Computed values

compound, symmetry, theory, largest atomic moment [μB], magnetisation [T], size of the spin polarisation at Fermi level [%], lead of parallel spins over the best other order [meV per magnetic atom]
Nb2Fe3Al, P63/mmc, r2SCAN meta-GGA, 2.29, 0.00, 0.00, -31